First-principles data

the Bethe-Salpeter equation (on r2SCAN's bands) run on α-F2Pb finished: S1 exciton binding energy (BSE) = 0.783 eV, E(first bright exciton) − E(S1) = 0.000 meV, total oscillator strength per unit volume of the lowest-energy bright exciton = 0.25 per nm³, oscillator strength f of the lowest-energy bright exciton, maximized over light polarization = 0.8 per nm³, singlet–triplet energy gap ΔEST = 428.6 meV
the Bethe-Salpeter equation (on r2SCAN's bands) run on cristobalite-type BO4P (I-4, #82) finished: S1 exciton binding energy (BSE) = 1.386 eV, E(first bright exciton) − E(S1) = 676 meV, energy spacing from the lowest singlet exciton (S1) to the first nondark one = 568 meV, singlet–triplet energy gap ΔEST = 457.4 meV
the Bethe-Salpeter equation (on r2SCAN's bands) run on CsBF4 (I41/amd) finished: S1 exciton binding energy (BSE) = 1.925 eV, E(first bright exciton) − E(S1) = 707 meV, total oscillator strength per unit volume of the lowest-energy bright exciton = 8.56 per nm³, oscillator strength f of the lowest-energy bright exciton, maximized over light polarization = 12.8 per nm³, singlet–triplet energy gap ΔEST = 180.5 meV
the Bethe-Salpeter equation (on r2SCAN's bands) run on orthorhombic BK3P2 (Immm, #71), gap: HSE06 finished: S1 exciton binding energy (BSE) = 0.937 eV, E(first bright exciton) − E(S1) = 605 meV, total oscillator strength per unit volume of the lowest-energy bright exciton = 2.19 per nm³, oscillator strength f of the lowest-energy bright exciton, maximized over light polarization = 6.6 per nm³, singlet–triplet energy gap ΔEST = 289.2 meV